Calculated properties

When CdMg2Se3 (space group Cmc2_1, No. 36) is calculated with r2SCAN+rVV10, the change of the mean refractive index with pressure is 0.28 10⁻³ per GPa, the largest stress-optic coefficient is 15.32 per TPa, the largest acousto-optic figure of merit for longitudinal sound is 0.68 10⁻¹⁵ s³/kg and the largest Brillouin figure n⁷p²/ρv is 20.1 10⁻⁹ m² s/kg.

We ran the bands' velocities (r2SCAN, with PBEsol's spin-orbit correction) on GaOs (space group Pm-3m, No. 221) and found that its plasma energy in r2SCAN, with any correction for spin-orbit coupling is 7.91 eV.

When α-CuV2O6 (space group P-1) is calculated with r2SCAN+U+rVV10, the energy of formation is -2.0 eV per atom.

We ran the Boltzmann equation for a metal (on r2SCAN's electron-phonon coupling, with PBEsol's spin-orbit correction) on Cr3Ta2Si (space group P6_3/mmc, No. 194) and found that its mean free path of electrons at 300 K in r2SCAN, with any correction for spin-orbit coupling is 10.3 nm, its phonon-limited resistivity at 300 K in r2SCAN, with any correction for spin-orbit coupling is 30.24 μΩ cm, its resistivity at 300 K of a square wire 8 nm wide in r2SCAN, with any correction for spin-orbit coupling is 56.4 μΩ cm, its Drude lifetime of the electrons at 300 K in r2SCAN, with any correction for spin-orbit coupling is 26.0 fs, its ratio of the highest to the lowest resistivity by direction in r2SCAN, with any correction for spin-orbit coupling is 1.06 and its phonon-limited resistivity at 300 K along the best direction in r2SCAN, with any correction for spin-orbit coupling is 29.18 μΩ cm.

We ran HSE06 hybrid DFT on Si2BP (space group I-42d, No. 122) and found that its calculated least direct gap is 0.94 eV.

We ran r2SCAN meta-GGA on an Al2Ag3Rb(21-30) slab (space group P6/mmm, No. 191) and found that its work function is 3.1 eV.

We ran r2SCAN+rVV10 on a Be2Nb(10-12) slab (space group P6_3/mmc, No. 194) and found that its surface energy is 3.0 J/m².

We ran vdW-DF-cx on Y2SeS2 (space group Immm, No. 71) and found that its net moment is 0.0 μB per atom.

We ran r2SCAN meta-GGA on an Y2Ge(11-21) slab (space group P-62m, No. 189) and found that its surface energy is 1.1 J/m².

When Mg6TlIn3 (space group P21/m) is calculated with r2SCAN meta-GGA, the spin polarisation of the current, negative for the minority spin is 0.00 %, the lowest plasma frequency of any direction is 5.89 eV, the highest plasma frequency of any direction is 6.85 eV, the resistivity times mean free path is 12.5 10⁻¹⁶ Ω m², the resistivity times mean free path, along the best axis is 11.3 10⁻¹⁶ Ω m² and the resistivity times mean free path, along the worst axis is 14.3 10⁻¹⁶ Ω m².

When the (100) surface of Zr5Si3 (space group I4/mcm) is calculated with r2SCAN meta-GGA, the work function is 3.9 eV.

We ran G₀W₀@r2SCAN on Bi3Se4 (space group R-3m, No. 166) and found that its narrowing of the bands at the Fermi level by G0W0 from r2SCAN is -4 %, its occupied bandwidth by G0W0 from r2SCAN is 6.51 eV and its quasiparticle weight Z at the Fermi level by G0W0 from r2SCAN is 0.733.

We ran r2SCAN+rVV10 on scheelite-type hafnium germanate and found that its density is 8.50 g/cm³, its energy above competing phases is -21 meV/atom and its cohesive energy is 6.59 eV/atom.

We ran r2SCAN meta-GGA on a VHo3O6(0001) slab (space group R-3, No. 148) (remark: may be polar) and found that its surface energy is 1.5 J/m².

When dolomite-type MnSnB2O6 is calculated with r2SCAN+U, the free path beyond which half of the heat is carried at 300 K by the Boltzmann equation in r2SCAN+U is 50.0 nm and the share of the heat-carrying phonons' scattering that is by four-phonon collisions at 300 K by the Boltzmann equation in r2SCAN+U is 4.5 %.

We ran derived from Eliashberg theory (on r2SCAN's linear response, with PBEsol's spin-orbit correction) on Ta5Se2 (space group I4/mmm, No. 139) and found that its thermodynamic critical field at 0 K is 55 mT.

We ran r2SCAN+rVV10 on HgMg3Te4 (space group P-43m, No. 215) and found that its calculated least direct gap is 1.56 eV.

When Co3Mg2O8 (space group C2/m, No. 12) is calculated with r2SCAN meta-GGA, the density is 4.69 g/cm³, the energy above competing phases is 25 meV/atom and the cohesive energy is 4.79 eV/atom.

We ran r2SCAN meta-GGA on Ba6Ga2O10 (space group I4/m, No. 87) and found that its density is 5.80 g/cm³, its energy above competing phases is 28 meV/atom and its cohesive energy is 5.12 eV/atom.

We ran r2SCAN+rVV10 on a tetragonal diarsenic pentoxide(100) slab and found that its ionization potential is 9.3 eV.

We ran r2SCAN meta-GGA on GaPt (space group P2_13, No. 198) and found that its shear modulus is 62 GPa and its Young's modulus is 168 GPa.

We ran r2SCAN+rVV10 on BaZr4Te8 (space group P-3m1) and found that its density is 5.32 g/cm³, its energy above competing phases is 48 meV/atom, its cohesive energy is 4.74 eV/atom and its states at Fermi level is 0.41 per eV per atom.

We ran r2SCAN+U on WMg3O6 (space group R-3, No. 148) and found that its density is 5.37 g/cm³ and its energy above competing phases is 34 meV/atom.

We ran r2SCAN+rVV10 on Cu6TaNbTe8 (space group P-4m2) and found that its lattice thermal conductivity along a at 300 K by the Boltzmann equation in r2SCAN is 4.97 W/(m K), its lattice thermal conductivity along b at 300 K by the Boltzmann equation in r2SCAN is 4.97 W/(m K), its lattice thermal conductivity along c at 300 K by the Boltzmann equation in r2SCAN is 5.02 W/(m K), its free path beyond which half of the heat is carried at 300 K by the Boltzmann equation in r2SCAN is 95.9 nm, its mean lattice thermal conductivity with one isotope of each element at 300 K by the Boltzmann equation in r2SCAN is 5.07 W/(m K) and its share of the heat-carrying phonons' scattering that is by four-phonon collisions at 300 K by the Boltzmann equation in r2SCAN is 8.4 %.